Computed values

amorphous InGaZnO4, Zn atom (bonded to 5 O; 3.86 Å from the defect) at an O vacancy (charge 0; the missing O was bonded to 1 In and 2 Ga; nearest metals Ga at 1.9 Å, In at 2.2 Å, Ga at 3.0 Å, In at 3.0 Å and Zn at 3.5 Å); HSE06 on r2SCAN geometries (remark: such values missed their lab check; a learned potential made the glass; includes a lasting rearrangement of the glass); nuclear quadrupole coupling constant C_Q of ⁶⁷Zn 20.9 MHz
amorphous In-Zn oxide (In:Zn = 1:3), Zn atom (bonded to 4 O; 3.69 Å from the defect) at an O vacancy holding one H (charge +1; as H on metal; the missing O was bonded to 1 In and 3 Zn; nearest metals In at 1.9 Å, Zn at 2.0 Å, Zn at 2.0 Å, Zn at 2.3 Å and Zn at 3.4 Å); LAK on r2SCAN geometries (remark: such values missed their lab check; a learned potential made the glass; includes a lasting rearrangement of the glass); nuclear quadrupole coupling constant C_Q of ⁶⁷Zn 30.8 MHz